SevenNet-l3i5 (machine-learned potential) gives Ta2VMoC4 (R3m) an E$_{form}$ of -0.41 eV/atom. MACE-MPA-0 (machine-learned potential) gives Ba$_{2}$ScTaO$_{6}$ (C2/m) an E$_{form}$ of -3.34 eV/atom. RPA@PBEsol gives CuPt (P4/nmm) (remark: doubtful: it includes the strain energy of another functional's geometry) an E$_{form}$ of -0.08 eV/atom. DFT (PBEsol) predicts that CaAlNbIr$_{2}$ (I$\bar{4}$m2) has an E$_{form}$ of -0.57 eV/atom. r2SCAN meta-GGA predicts that FePdPt$_{2}$ (P4/mmm) has an E$_{form}$ of -0.26 eV/atom. TM gives Ta2NbC2 (C2/c) (remark: doubtful: it includes the strain energy of another functional's geometry) an E$_{form}$ of -0.67 eV/atom. SCAN predicts that ordered MoAs$_{0.25}$P$_{1.75}$ (P3m1) (remark: doubtful: it includes the strain energy of another functional's geometry) has an E$_{form}$ of -0.46 eV/atom. rVV10 gives TaMoCSe$_{2}$ (P3m1) an E$_{form}$ of -0.49 eV/atom. SCAN+rVV10 gives AgCoS2 (C2/m) an E$_{form}$ of -0.50 eV/atom. BEEF-vdW gives Hf$_{3}$GeO$_{8}$ (Pmmm) an E$_{form}$ of -3.03 eV/atom. DFT (PBEsol) gives Li3TaSe4 (P-43m) an E$_{form}$ of -0.97 eV/atom. PET-OMAD-S (machine-learned potential) gives CaCuZn (Imma) an E$_{form}$ of -0.17 eV/atom. MS-PBEl gives TiTaNb$_{2}$Mo$_{4}$ (R$\bar{3}$m) (remark: doubtful: it includes the strain energy of another functional's geometry) an E$_{form}$ of -0.12 eV/atom. r2SCAN meta-GGA gives Ti3Se (R-3c) an E$_{form}$ of -0.28 eV/atom. r2SCAN meta-GGA predicts that AgSbSe (Pnma) has an E$_{form}$ of -0.13 eV/atom. MACE-MPA-0 (machine-learned potential) gives SrCuBiS$_{3}$ (Cmcm) an E$_{form}$ of -0.90 eV/atom.